DFT results

r²SCAN run on Sc2Cu2Ag in P4/mbm finished: electrons per atom (filled shells, Sc 3d) = 1.9, band centre from the Fermi level (filled shells, Sc 3d) = -1.91 eV, electrons per atom (filled shells, Cu 3d) = 9.7, band centre from the Fermi level (filled shells, Cu 3d) = -3.53 eV, electrons per atom (filled shells, Ag 4d) = 9.8, band centre from the Fermi level (filled shells, Ag 4d) = -5.06 eV
r²SCAN run on La2Ni2In in Pbam finished: electrons per atom (filled shells, In 5s) = 1.2, band centre from the Fermi level (filled shells, In 5s) = -5.49 eV, electrons per atom (filled shells, In 5p) = 2.1, band centre from the Fermi level (filled shells, In 5p) = -1.75 eV
r²SCAN run on VMoRuPt in Pmmm finished: electrons per atom (filled shells, Pt 5d) = 8.8, band centre from the Fermi level (filled shells, Pt 5d) = -4.35 eV
r2SCAN+rVV10 run on C6H16I2N2Pt in C2/c finished: electrons per atom (filled shells, C 2p) = 3.0, band centre from the valence band top (filled shells, C 2p) = -5.74 eV, electrons per atom (filled shells, I 5p) = 5.4, band centre from the valence band top (filled shells, I 5p) = -1.24 eV